First-principles data

AFQMC on the volume (with the RPA's size correction) predicts that Mg(BF4)F [C2/c] has a V_0 (AFQMC) of 11.69 Å3/atom and a ΔV/V (AFQMC − DFT) of 1.2 %.